Simulation summary

Pr3SiN3Se2 in R-3 / r²SCAN / average partial charge on praseodymium by Bader partitioning: 1.97 e / average partial charge on silicon by Bader partitioning: 3.15 e / average partial charge on nitrogen by Bader partitioning: -2.12 e / average partial charge on selenium by Bader partitioning: -1.35 e
barium rhodium tin germanide (BaRhSnGe) in P4/nmm / r²SCAN / average partial charge on barium by Bader partitioning: 1.26 e / average partial charge on rhodium by Bader partitioning: -0.57 e / average partial charge on tin by Bader partitioning: -0.47 e / average partial charge on germanium by Bader partitioning: -0.22 e
PbTiF5 in C2/c / r²SCAN+U / average partial charge on lead by Bader partitioning: 1.66 e / average partial charge on titanium by Bader partitioning: 2.22 e / average partial charge on fluorine by Bader partitioning: -0.78 e
PdPt2Zn3 in P4/mmm / r²SCAN / average partial charge on palladium by Bader partitioning: -0.45 e / average partial charge on platinum by Bader partitioning: -0.68 e / average partial charge on zinc by Bader partitioning: 0.61 e
ferrite (Fe) / r²SCAN / average partial charge on iron by Bader partitioning: 0.00 e
lanthanum aluminum telluride (La2AlTe) in Cmcm / r²SCAN+rVV10 / average partial charge on lanthanum by Bader partitioning: 1.35 e / average partial charge on aluminum by Bader partitioning: -1.26 e / average partial charge on tellurium by Bader partitioning: -1.44 e
Li4MnPu3Se8 in R-3m / r²SCAN / average partial charge on lithium by Bader partitioning: 0.91 e / average partial charge on manganese by Bader partitioning: 1.21 e / average partial charge on plutonium by Bader partitioning: 1.76 e / average partial charge on selenium by Bader partitioning: -1.27 e
strontium platinum phosphide (Sr2PtP3) in Fmmm / r²SCAN / average partial charge on strontium by Bader partitioning: 1.45 e / average partial charge on platinum by Bader partitioning: -0.89 e / average partial charge on phosphorus by Bader partitioning: -0.67 e